DFT results

We ran PBE+D3(BJ) on the neutral H interstitial (H_i) in InGaSe2 (R3m, #160) (28 atoms per supercell, pure elements as reference) and found that its formation enthalpy is 1.42 eV.
When a neutral missing S atom (v_S) in Pb2SSe (R-3m, #166) (28 atoms per supercell, pure elements as reference) is calculated with PET-MAD-S 1.6 (machine-learned potential), the formation enthalpy is 2.79 eV.
We ran DFT-PBEsol on a neutral missing Si atom (v_Si) (site 4 of 5) in GeSi5N8 (Pm, #6) (28 atoms per supercell, pure elements as reference) (remark: doubtful: the cell isn't fully relaxed) and found that its formation enthalpy is 11.86 eV.
We ran DFT-r2SCAN on the neutral Li interstitial (Li_i) in cubic SrSnO3 (Pm-3m, #221) (40 atoms per supercell, pure elements as reference) (remark: doubtful: it includes the strain energy of another functional's geometry) and found that its formation enthalpy is 0.67 eV.
When a neutral missing Bi atom (v_Bi) in PtBi2 (I4/mmm, #139) (Bi-rich case, periodic cell with 27 atoms) is calculated with PET-OMat-S (machine-learned potential), the formation enthalpy is 0.13 eV.
We ran SevenNet-0 (machine-learned potential) on a neutral missing O atom (v_O) (next to 2 Zr) in HfZrO4 (P-4m2, #115) (24 atoms per supercell, pure elements as reference) and found that its formation enthalpy is 6.19 eV.
We ran DFT-PBE on a neutral missing Ge atom (v_Ge) (site 2 of 6) in Ge3C (P3m1, #156) (Ge-rich case, periodic cell with 32 atoms) and found that its formation enthalpy is -0.14 eV.
When a neutral missing Cu atom (v_Cu) in Cu2CdO4 (I41/amd, #141) (28 atoms per supercell, pure elements as reference) is calculated with SevenNet-0 (machine-learned potential), the formation enthalpy is 3.84 eV.